Calculations on AgCuCr2O4 (C2/m) ([100], [010] shear strain component = +6.75%) with WC+U yield a largest atomic spin magnetic moment of 2.684 Bohr magnetons.
Calculations on SrCo2Ge2O8 (P1) with PBE+U yield a largest atomic spin magnetic moment of 3.040 Bohr magnetons.